When a free-standing HfO2 slab (parent phase: polar orthorhombic Pca21, orientation: (001), cation layers: 6) (polar axis c, 1×2 cell, with 2 × (OH⁻ added on the positive face and H⁺ added on the negative face), doped with 2 Al for Hf and 1 O vacancy per 52 Å² cell, dopants in the middle layers) is calculated with LDA on r2SCAN+rVV10 geometries (remark: not checked against measurements; the doped film is only metastable; sensitive to the arrangement of H; its sign can depend on which middle layer the dopants took), the change on doping in the vacuum-level step (polarization's positive face minus polarization's negative face) is -0.36 eV.